r2SCAN with a full core hole run on melt-quenched amorphous InGaZnO4 (quench rate 270 K/ps), O atom (neighbours Zn at 1.93 Å (which has 4 O), Zn at 1.99 Å (5 O), Zn at 2.03 Å (6 O), In at 2.09 Å (5 O)), pristine, quenched model 7, 1 eV broadening, energies calibrated against the measured ZnO peak (remark: such values missed their lab check; a learned potential made the glass) finished: E_onset (O K-edge, σ = 0.25 Mb) = 531.60 eV, O K-edge XAS intensity-weighted average energy (IWAE, 528–548 eV) = 538.83 eV, energy of the 1st of 3 peaks in the oxygen K-edge X-ray absorption spectrum = 535.0 eV, photon energy of O K-edge absorption peak 2 of 3 = 536.9 eV, energy position of peak 3 of 3 in the O K-edge absorption spectrum = 541.3 eV